DFT results

WC predicts that H-type La2Si2O7 (+0.8% uniaxial strain along [010]) has a computed Eg of 4.7 eV.